DFT results

ZnCdMgO3 (#11), substitutional Cu impurity at the Cd site, substitution level 1/4 by LDA (remark: doubtful: it includes the strain energy of another functional's geometry) -> ΔE_sub 1.59 eV